Within r²SCAN+rVV10, the (110) V₂MoCr surface [Fm3̄m, No. 225] (6.3 Å thick layer) is found to have an electron work function of 4.92 eV.